1. clean W(110) surface, reaction Hf(NMe2)4 → C8H23HfN4* + H* (by C-H scission; Hf(NMe2)4 = tetrakis(dimethylamido)hafnium) at a full inhibitor layer of benzaldehyde (bound by benzaldehyde → C7H5O* + ½ H2; 2.0 per nm²), 1.48 nm² cell: r2SCAN+rVV10 (remark: not checked against measurements) transition-state energy (relative to the separated reactants) -0.43 eV, activation barrier (from the adsorbed state) 0.53 eV, shift of the transition-state energy by the inhibitor (inhibited less uninhibited surface, each at its best site) 3.19 eV, reaction energy (from the separated reactants to the adsorbed products) -1.41 eV
2. clean Ru(0001) surface, reaction Hf(NMe2)4 → Hf(NMe2)3* + NMe2* (Hf(NMe2)4 = tetrakis(dimethylamido)hafnium) at a full inhibitor layer of 1,3-dimethylimidazol-2-ylidene (bound by IMe → C5H7N2* + ½ H2; 3.8 per nm²), 1.57 nm² cell: rev-vdW-DF2//r2SCAN+rVV10 (remark: not checked against measurements; from a constrained structure, not a true saddle) transition-state energy (relative to the separated reactants) 6.70 eV, activation barrier (from the adsorbed state) 7.30 eV, shift of the transition-state energy by the inhibitor (inhibited less uninhibited surface, each at its best site) 9.26 eV
3. β-Si3N4(0001) with 6.0 OH and 6.0 NH per nm², reaction O-H* + HfCl4 → O-HfCl3* + HCl, 1.50 nm² cell: HSE06-D3(BJ)//r2SCAN+rVV10 (remark: r2SCAN+rVV10 missed its lab check on barriers; a lower path may exist; the slab has a lower form) transition-state energy (relative to the separated reactants) 0.02 eV
4. amorphous HfO₂ with 6.7×10¹⁴ OH/cm², reaction O-H* + Hf(MeCp)2Me(OMe) → O-Hf(MeCp)2Me* + MeOH (Hf(MeCp)2Me(OMe) = methoxo(methyl)bis(methylcyclopentadienyl)hafnium) at a full inhibitor layer of (dimethylamino)trimethylsilane (bound by SiMe3(NMe2) + H* → SiC3H9* + C2H7N; 2.5 per nm²), 1.19 nm² cell: r2SCAN+rVV10 (remark: not checked against measurements; a surface atom is drawn up, over an unknown barrier; an unconfirmed saddle; one patch of a glass that a learned potential made) transition-state energy (relative to the separated reactants) 1.50 eV, activation barrier (from the adsorbed state) 2.32 eV, shift of the transition-state energy by the inhibitor (inhibited less uninhibited surface, each at its best site) 2.21 eV
5. amorphous SiO2 with 4.1 OH per nm², reaction O-H* + Hf(OtBu)4 → O-Hf(OtBu)3* + tBuOH (Hf(OtBu)4 = tetrakis(tert-butoxo)hafnium) at a full inhibitor layer of acetic acid (bound by AcOH + OH* → C2H3O2* + H2O; 3.4 per nm²), 1.45 nm² cell: r2SCAN+rVV10 (remark: not checked against measurements; an unconfirmed saddle; one patch of a glass that a learned potential made; the slab has a lower form) transition-state energy (relative to the separated reactants) -0.45 eV, activation barrier (from the adsorbed state) 0.77 eV
6. amorphous-phase Si₂N₂O, reaction Si-N + HF → Si-F + H-N of one molecule with one Si-N bond, at one 1.73 Å bond picked for a low transition state, with the attacked Si bonded to 3 O and 1 N, and the leaving N to 3 Si at angles of 116° and 123° to the bond: PBE0-D3(BJ) on r2SCAN+rVV10 geometries (remark: barely checked against measurements; a learned potential made the glass; other bonds change too; probably about 0.2 eV too low, to judge by coupled cluster on molecules; the highest of 2 saddles; the attacked bond doesn't fully break) transition-state energy (relative to the free gas and the empty glass) 0.20 eV, activation barrier (from the molecule's lowest state beside the bond) 0.37 eV
7. clean TiN(100), reaction Ru(tmm)(CO)3 → Ru(tmm)(CO)2* + CO* (Ru(tmm)(CO)3 = tricarbonyl(trimethylenemethane)ruthenium) at a full inhibitor layer of benzenethiol (bound by PhSH → C6H5S* + ½ H2; 2.8 per nm²), 1.78 nm² cell: optB88-vdW//r2SCAN+rVV10 (remark: not checked against measurements; a higher saddle may lie on the way; from a constrained structure, not a true saddle; other bonds change too) transition-state energy (relative to the separated reactants) 0.55 eV, shift of the transition-state energy by the inhibitor (inhibited less uninhibited surface, each at its best site) 1.12 eV
8. bare Cu(111), reaction [C4H10N]* + Ru(EtCp)2 → EtCp* + [C4H10N]Ru(EtCp) (Ru(EtCp)2 = bis(ethylcyclopentadienyl)ruthenium) at a full inhibitor layer of butylamine (bound by BuNH2 → C4H10N* + ½ H2; 6.1 per nm²), less one molecule per cell,, 1.48 nm² cell: optB88-vdW//r2SCAN+rVV10 (remark: not checked against measurements; a higher saddle may lie on the way; an inhibitor lifts off the surface, over an unknown barrier; from a constrained structure, not a true saddle; includes a rearrangement of the surface; the reference layer relaxed to a lower form; the top may be a constrained point on the way into the layer) transition-state energy (relative to the separated reactants) 1.69 eV, activation barrier (from the adsorbed state) 2.71 eV
9. amorphous MoO₃ slab with a surface OH density of 4.1 per nm², modeling the native oxide on molybdenum, reaction HfCp(NMe2)3 → Hf(C5H5)(NMe2)2* + NMe2* (HfCp(NMe2)3 = (cyclopentadienyl)tris(dimethylamido)hafnium), 1.46 nm² cell: HSE06-D3(BJ)//r2SCAN+rVV10 (remark: r2SCAN+rVV10 missed its lab check on barriers; a lower path may exist; its electronic state is in doubt; one patch of a glass that a learned potential made; the path was followed in a higher electronic state) transition-state energy (relative to the separated reactants) -0.47 eV
10. amorphous Al2O3 with 7.2 F per nm², reaction F* + aniline → NHPh* + HF, 1.11 nm² cell: optB88-vdW//r2SCAN+rVV10 (remark: r2SCAN+rVV10 missed its lab check on barriers; one patch of a glass that a learned potential made; the slab has a lower form) transition-state energy (relative to the separated reactants) 0.20 eV
11. amorphous TiO₂ with 4.1×10¹⁴ OH/cm², reaction O-H* + HfCl4 → O-HfCl3* + HCl at a full inhibitor layer of butylphosphonic acid (bound by BuPO3H2 + OH* → PC4H10O3* + H2O; 3.4 per nm²), less one molecule per cell,, 1.46 nm² cell: ωB97M-V//r2SCAN+rVV10 (remark: not checked against measurements; from a constrained structure, not a true saddle; one patch of a glass that a learned potential made; the products lie above the transition state; the reference layer relaxed to a lower form) transition-state energy (relative to the separated reactants) 0.60 eV, shift of the transition-state energy by the inhibitor (inhibited less uninhibited surface, each at its best site) 2.04 eV
12. clean (001) surface of C54-TiSi₂, reaction [C4H9O3P]H* + HfCl4 → [C4H9O3P]HfCl3* + HCl at a full inhibitor layer of butylphosphonic acid (bound by BuPO3H2 → PC4H10O3* + H*; 3.8 per nm²), 1.57 nm² cell: rev-vdW-DF2//r2SCAN+rVV10 (remark: not checked against measurements; the slab has a lower form) transition-state energy (relative to the separated reactants) -0.50 eV, activation barrier (from the adsorbed state) 0.59 eV